DFT results

Q: What does HSE06 ΔSCF on r2SCAN+rVV10 geometries give for a surface Si atom (bonded to 3 Si, and to Cl of the adsorbate; 0.4 Å below the adsorbate-free surface's top heavy atom; one of 4 alike) beside reacted GeCl4 (split into Cl2Ge (on Si) and 2 × Cl (on Si)) on bare Si(100) slab with p(2×2) dimer buckling (coverage 0.85 per nm²) (remark: its lab check passed, but had no case like this; other products may be lower)?
A: The Si 2p3/2 core ionization energy (relative to the vacuum level of the surface with no adsorbate, calibrated using one experimental peak) is 105.13 eV and the E_B(Si 2p3/2) − E_B(substrate Si 2p3/2) is 0.84 eV.

Task: estimate the r2SCAN+rVV10 result for one H2O molecule in hydrogenated amorphous silicon carbonitride (a-SiCN:H, 39 at.% H, Si36N22C28H54 cell) (at one cell's bottleneck, centred 2 Å from the nearest atom of the undisturbed glass, closest contact H to H 1.92 Å, at the transition state) (remark: the glass is a bond-switching model; for the intact gas, which may also react with the glass).
Answer: 7th largest harmonic wavenumber of the guest species with the host immobilized 170 1/cm and 8th largest harmonic wavenumber of the guest species with the host immobilized 130 1/cm

Task: estimate the ωB97X-D3(BJ) result for the transition structure for formation of WO(CH3)F3 and Al(CH3)2F via gas-phase ligand exchange of WOF4 with Al(CH3)3 (singlet path, step 2 of 2).
Answer: W–F separation for the bond that undergoes scission in the reaction 2.41 Å, Mayer bond order of the W–F bond broken in the reaction 0.20, Al–C separation for the bond that undergoes scission in the reaction 2.48 Å, Mayer bond order of the Al–C bond broken in the reaction 0.20, W–C distance (bond formed in the reaction) 2.19 Å and Mayer bond order of the new W–C bond made by the reaction 0.93

Q: What does DFT-r2SCAN give for polar orthorhombic (Pca21) HfO2 with Lu on 3.12% of the cation sites and Ta on 3.12% of the cation sites (stress-free, one quasi-random Hf30LuTaO64 cell) (remark: not checked against measurements)?
A: The calculated bandgap (counting any defect levels) is 4.21 eV.